Simulation summary

With DFT (LDA), we obtain for a germanium-on-boron substitution (Ge_B) (site 1 of 4) in Al₃B₄N₆As (No. 160) (25% Ge) a DOS within ~0.4 eV of E_F of 0.170 states/eV per atom.

Calculations on a neutral vacancy on the germanium sublattice (V_Ge) (9-fold site) in lanthanum rhodium germanide LaRh₆Ge₄ (No. 187) (33-atom cell) with DFT-HSE06 yield a DOS within ~0.4 eV of E_F of 0.375 states/eV per atom.

With TM, we obtain for a neutral vacancy on the sulfur sublattice (V_S) (6-fold site) in lanthanum yttrium sulfide La₆YS₈ (No. 139) (30-atom cell, from the pure elements) (remark: doubtful: it includes the strain energy of another functional's geometry) an E_f of 5.03 eV.

With DFT-r2SCAN, we obtain for MnFe2Co2Ni7 (P4/mmm) a DOS within ~0.4 eV of E_F of 0.601 states/eV per atom, a spin polarization around the Fermi energy of -51.94 % and a max. atomic spin moment m_s of 3.622 μB.